Calculated properties

At the rSCAN level, orthorhombic Ba₄TiRuO₈ in Cmmm, orthorhombic ([010] axis strained uniaxially by -1.5%) shows a largest spin moment on one atom of 1.424 μB.
According to SCAN, tetragonal RbCoF₃ in P4/mmm, tetragonal (same cell size and shape as KCoF₃) has a net magnetic moment of 0.00 μB/atom.
According to HSE06, monoclinic Na₂CoF₂Cl₂ in C2/m, monoclinic (↑↓↑↓ spin order) has a net magnetic moment of 0.00 μB/atom.
At the r2SCAN+D3(BJ) level, C10H12As2 in P-1 shows a computed band gap of 2.95 eV.
At the PET-OMat-S (machine-learned potential) level, rhombohedral K₂MnGeF₆ in R-3, rhombohedral (-2% isotropic strain within the (0001) plane) shows an energy relative to the unstrained cell of 3.641 meV/atom and a mean in-plane stress, positive in tension of -1.792 GPa.
According to TPSSh, hexagonal CaSb in P6₃/mmc, hexagonal ((0001) plane strained biaxially by +4.5%, remaining dimensions unchanged) (remark: doubtful) has an energy relative to the unstrained cell of 32.51 meV/atom.
According to PBEsol, tetragonal BaSr₂CaSb₂O in I4mm, tetragonal has a formation energy of -1.61 eV/atom.
At the r2SCAN level, monoclinic Zr₄Co₃NiSi₄ in Pm, monoclinic shows a density of states within about 0.4 eV of the Fermi level of 0.652 states/eV per atom.
According to r2SCAN, trigonal B₂Al₄N₃As₃ in P3m1, trigonal has a density of states within about 0.4 eV of the Fermi level of 0.181 states/eV per atom.
According to DD-RSH-CAM, C2Cl16Si6 in P-1 (at 3 GPa) has a computed smallest direct gap of 7.414 eV.
According to HSE06, rhombohedral AlGa₄NP₄ in R3m, rhombohedral has a computed band gap of 0.92 eV.
At the HSE06 level, hexagonal Ni₆AlGaSi₄ in P6/mmm, hexagonal shows a density of states within about 0.4 eV of the Fermi level of 0.246 states/eV per atom, a shear modulus (Hill average) of 87.36 GPa, a Young's modulus (Hill average) of 224.4 GPa, an elastic constant C11 of 290.3 GPa, an elastic constant C12 of 120.1 GPa and an elastic constant C13 of 95.44 GPa.
According to r2SCAN, orthorhombic PuCo₂Si₂ in Fmmm, orthorhombic ([100] axis strained uniaxially by +2.25%) has a net magnetic moment of 0.04 μB/atom.
According to MACE-MPA-0 (machine-learned potential), cubic Al₃S₄ in P-43m, cubic (remark: without LO-TO splitting) has a highest zone-center phonon frequency of 391 cm-1.
At the rVV10 level, tetragonal Co₅CuAl₄ in P4/mmm, tetragonal (5 GPa) shows a volume of 11.3 Å³/atom.
At the PBEsol level, hexagonal Nb₂CrFe₃ in P6₃/mmc, hexagonal shows a volume of 12.6 Å³/atom.
At the HSE06 level, hexagonal Pt₂In in P6₃/mmc, hexagonal (same cell size and shape as Ni₂In) shows a density of states within about 0.2 eV of the Fermi level of 0.186 states/eV per atom.
According to PBEsol+DMFT, RuI3 in P63/mcm (+1.5% shear strain between [0001] and [1-100]) has a largest lasting moment of a d shell in the paramagnet of 0.372 μB, a largest instantaneous moment of a d shell of 1.460 μB and a mass enhancement of the quasiparticles of 1.298.
At the HSE06 level, cubic BaSrPbRuO₆ in F-43m, cubic (remark: not the ground state) shows a density of states within about 0.2 eV of the Fermi level of 0.092 states/eV per atom, a spin polarisation near the Fermi level of 5.93 % and a largest spin moment on one atom of 1.960 μB.
According to HSE06, orthorhombic IrCu₂Al₄ in Cmmm, orthorhombic has a volume of 14.4 Å³/atom.
According to PBEsol, tetragonal Ti₄TaGe₅ in P4/mmm, tetragonal has a formation energy of -0.39 eV/atom.
According to PBEsol+DMFT, monoclinic AuMnS₂ in C2/c, monoclinic has a largest lasting moment of a d shell in the paramagnet of 2.350 μB and a largest instantaneous moment of a d shell of 2.766 μB.
At the HSE06 level, tetragonal V₂PtNi₃ in P4/mmm, tetragonal shows a lowest optical phonon at the zone centre (negative if imaginary) of 79.01 cm⁻¹.
According to r2SCAN+D3(BJ), monoclinic MoSe₂ in P2₁/m, monoclinic has a mean distance from the Mo site to its 2 nearest neighbours of 2.493 Å.
At the r2SCAN level, trigonal GaB₅P₆ in P3m1, trigonal shows a formation energy of -0.33 eV/atom.
At the rev-vdW-DF2 level, trigonal Hf₃Br₂Cl₄ in P3m1, trigonal ((0001) plane strained biaxially by -2.25%, remaining dimensions unchanged) shows a hole mass (harmonic mean over directions) of 0.538 m_e and a mean in-plane stress, positive in tension of -4.310 GPa.
At the GFN1-xTB (tight binding) level, tetragonal Al₅As₄Sb in I-4, tetragonal ([001] axis strained uniaxially by +1.5%) shows a volume of 22.4 Å³/atom.
According to r2SCAN+rVV10, tetragonal CaNi₂Sb₂O₄Se₂ in I4/mmm, tetragonal ([110] axis strained uniaxially by -1.2%) has a density of states within about 0.4 eV of the Fermi level of 0.467 states/eV per atom, an energy relative to the unstrained cell of 1.457 meV/atom and a uniaxial stress, positive in tension of -2.121 GPa.
At the r2SCAN level, tetragonal Nb₅W₄Co in P4/mmm, tetragonal (+1.5% isotropic strain within the (100) plane) (remark: not the ground state; doubtful) shows a lattice constant c of 16.09 Å, a density of 12.57 g/cm³, a mean distance to the nearest neighbour of 2.775 Å, a shortest distance from W to its first shell of neighbours of 2.778 Å, a longest distance from W to its first shell of neighbours of 3.307 Å and a strain normal to the (100) plane of -1.202 %.
According to PBE0, orthorhombic MoW₃Te₈ in Imm2, orthorhombic (-2% isotropic strain within the (010) plane) has a computed smallest direct gap of 2.024 eV.
According to rev-vdW-DF2, monoclinic ZrSeS₄ in P2/m, monoclinic has a bulk modulus of 36 GPa.
At the PBEsol level, Sb4SSe5 in C2/m shows a volume of 27.3 Å³/atom.